We ran SevenNet-l3i5 (machine-learned potential) on a neutral gallium vacancy defect (Vac_{Ga}) (site 1 of 7) in As2 Ga7 P3 Sb2 (space group P1) (28-atom supercell, referenced to the pure elements) and found that its defect formation energy is 1.66 eV. When a neutral Ag vacancy in NaAgV2O4F4 (space group P2/c) (48-atom cell, from the pure elements) is calculated with N12 (remark: doubtful: it includes the strain energy of another functional's geometry), the defect formation energy is 1.49 eV. When a neutral iron-on-nickel antisite (Fe_{Ni}) (site 3 of 3) in Fe1 Ni5 Pd2 (space group Pbam) (32-atom supercell, referenced to the pure elements) is calculated with PET-OMat-S (machine-learned potential), the defect formation energy is -0.07 eV. We ran GGA-PBEsol on a neutral tantalum self-interstitial (Ta_{i}) in B1 Ru3 Ta1 (space group Pm-3m) (40-atom supercell, referenced to the pure elements) and found that its defect formation energy is 4.99 eV. When a neutral Au-on-Ga antisite (4-fold site) in SrPdAuGa2 (space group Cmme) (30-atom cell, from the pure elements) is calculated with GGA-PBEsol, the defect formation energy is 0.30 eV. When a neutral sulfur-on-arsenic antisite (S_{As}) (site 1 of 2) in As3 S1 Sc4 (space group Cmmm) (32-atom supercell, referenced to the pure elements) is calculated with r2SCAN+SOC (remark: doubtful: it includes the strain energy of another functional's geometry), the defect formation energy is -1.05 eV. We ran r2SCAN+D3(BJ) on a neutral arsenic-on-gallium antisite (As_{Ga}) (site 1 of 4) in As8 Ga9 N1 (space group P31m) (36-atom supercell, referenced to the pure elements) (remark: doubtful: it includes the strain energy of another functional's geometry) and found that its defect formation energy is 1.68 eV. When a neutral Pd-on-La antisite (15-fold site) in La3Pd (space group Cmcm) (24-atom cell, Pd-rich) is calculated with MACE-MPA-0 (machine-learned potential), the defect formation energy is -0.20 eV. When a neutral phosphorus vacancy defect (Vac_{P}) in Co1 P1 Sr1 Zn1 (space group P4/nmm) (32-atom supercell, referenced to the pure elements) is calculated with SevenNet-l3i5 (machine-learned potential), the defect formation energy is 2.83 eV. We ran optPBE-vdW on a neutral zirconium self-interstitial (Zr_{i}) in N1 Sc1 Zr4 (space group P-1) (36-atom supercell, referenced to the pure elements) (remark: doubtful: it includes the strain energy of another functional's geometry) and found that its defect formation energy is 2.65 eV. When a neutral phosphorus vacancy defect (Vac_{P}) in Ga1 N2 P1 Zr4 (space group P-6m2) (32-atom supercell, referenced to the pure elements) is calculated with PET-OMAD-S (machine-learned potential), the defect formation energy is 2.96 eV. When a neutral interstitial hydrogen atom (H_{i}) in Al1 O1 Zr3 (space group Cmcm) (30-atom supercell, referenced to the pure elements) is calculated with GGA-PBEsol, the defect formation energy is -0.71 eV. When a neutral As vacancy in UAs (space group Fm-3m) (32-atom cell, As-rich) is calculated with r2SCAN meta-GGA (remark: doubtful: it includes the strain energy of another functional's geometry), the defect formation energy is 3.81 eV. We ran r2SCAN meta-GGA on a neutral platinum vacancy defect (Vac_{Pt}) (8-fold site) in Al1 Ca2 Ge4 Pt3 (space group P-4m2) (30-atom supercell, referenced to the pure elements) and found that its defect formation energy is 1.96 eV. When a neutral In vacancy (site 1 of 5) in In5GaP4Sb2 (space group Cm) (36-atom cell, from the pure elements) is calculated with GGA-PBEsol, the defect formation energy is 1.58 eV. When a neutral gallium vacancy defect (Vac_{Ga}) (site 2 of 4) in Al2 As1 Ga2 Sb3 (space group Pm) (32-atom supercell, referenced to the pure elements) is calculated with MACE-MPA-0 (machine-learned potential), the defect formation energy is 1.60 eV. When a neutral titanium vacancy defect (Vac_{Ti}) in Sn1 Ti3 (space group Pm-3n) (Sn-rich case, periodic cell with 32 atoms) is calculated with r2SCAN meta-GGA, the defect formation energy is 1.22 eV. When a neutral Co vacancy (site 2 of 5) in Co7Ni5 (space group Pmm2) (36-atom cell, Co-rich) is calculated with HSE06 hybrid DFT (remark: doubtful: it includes the strain energy of another functional's geometry), the defect formation energy is 1.58 eV. When a neutral S interstitial in Zr2PdS4 (space group I41/amd) (28-atom cell, from the pure elements) is calculated with PET-OMat-S+D3(BJ) (machine-learned potential), the defect formation energy is 0.56 eV. When a neutral molybdenum vacancy defect (Vac_{Mo}) (next to 3 Se and 3 Te) in a sheet of Mo2 Se4 Te2 Zr1 (27-atom supercell, referenced to the pure elements) is calculated with r2SCAN meta-GGA (remark: doubtful: it includes the strain energy of another functional's geometry), the defect formation energy is 3.16 eV. When a neutral cadmium vacancy defect (Vac_{Cd}) (site 3 of 4) in Cd4 Te7 Zn3 (space group Imm2) (28-atom supercell, referenced to the pure elements) is calculated with r2SCAN+D4 (remark: doubtful: it includes the strain energy of another functional's geometry), the defect formation energy is 2.89 eV. When a neutral indium vacancy defect (Vac_{In}) in Au5 Ca4 In1 (space group P4/mmm) (40-atom supercell, referenced to the pure elements) is calculated with vdW-DF (remark: doubtful: it includes the strain energy of another functional's geometry), the defect formation energy is 0.41 eV. We ran r2SCAN meta-GGA on a neutral aluminum vacancy defect (Vac_{Al}) (4-fold site) in Al1 Ga1 S3 (space group P1) (30-atom supercell, referenced to the pure elements) and found that its defect formation energy is 5.30 eV. When a neutral gallium vacancy defect (Vac_{Ga}) (site 5 of 5) in Ga7 Pd1 Y2 (space group P4mm) (30-atom supercell, referenced to the pure elements) is calculated with PET-MAD-S 1.6 (machine-learned potential), the defect formation energy is 0.14 eV.